{"formula": "Sb2Te3 (antimony(III) telluride)", "case": "struck Te lattice atom, Bi2Te3-type, 3 Sb nearest neighbours, 140 atoms, 0 K, lattice fixed at r2SCAN+rVV10, PKA launched about 3° off [11-20], 42° away from a bonded neighbour, passing 0.2 Å from the Te atom lying 4.3 Å ahead, one run with an 8.29 eV PKA", "xc": "r²SCAN molecular dynamics", "recoil atom kinetic energy after 77.48 fs [eV]": 2.13, "recoil atom kinetic energy after 120.87 fs [eV]": 0.42, "recoil atom kinetic energy after 180.87 fs [eV]": 0.07, "recoil atom kinetic energy after 263.37 fs [eV]": 0.08, "recoil atom kinetic energy after 390.87 fs [eV]": 0.26}